Computed values

r²SCAN+rVV10 gives Ga on the Zn site at the 180° domain boundary on the (21-30) plane in wurtzite ZnO (IDB* inversion domain boundary, kinks every 2½ unit cells, wall step by motion of these kinks, defect charge +1, 1 defect per 89 Å² of wall) a minimum bond length at Ga in the minimum-energy configuration at the domain wall of 1.85 angstrom, a Ga Bader charge at the energetically favored wall site of 1.91 e, a distance from Ga to its nearest bonded neighbor in the preferred domain of 1.86 angstrom and a net Bader charge of Ga in the lower-energy domain of 1.91 e.